DFT results

| Crystal | Symmetry | System | Theory | Volume [Å³/atom] |
|---|---|---|---|---|
| TaNbN2 | Pmm2 | Pmm2 configuration, 17% heteroatomic pairs | PET-MAD-S 1.6 (machine-learned potential) | 11 |
| PtCoSi | F-43m | - | MACE-MPA-0 (machine-learned potential) | 15 |
| MnFe3Ge8 | C222 | - | PET-OMat-S (machine-learned potential) | 15 |
| BaCdOSe | Cmcm | - | PET-OMat-S (machine-learned potential) | 24 |